Calculated properties

crystal; system; method; remark; ⁷³Ge isotropic HF parameter a [MHz]; uniaxial part (A∥ − A_iso)/2 of the Ge-73 hyperfine tensor [MHz]
germanium (Ge); indium substitutional next to a monovacancy, at the measured lattice, charge 0, spin 1/2, about C2h symmetry, nucleus: Ge with 3 Ge at 2.46 to 2.50 Å and 1 In at 2.87 Å, with the most spin, mean of 2 alike; r²SCAN on HSE06 geometries; "probably depends on the cell's size; sensitive to the k-mesh; rough, as it's sensitive to the k-mesh; the isotropic part lacks core polarization"; -81.3; -6.37